Simulation summary

DFT-r2SCAN gives Ni6CuAl3 (P21/m) a ΔE_f of -0.41 eV atom⁻¹.

r2SCAN+rVV10 gives ErLa2Cs3Te6 (C2/m) a ΔE_f of -1.71 eV atom⁻¹.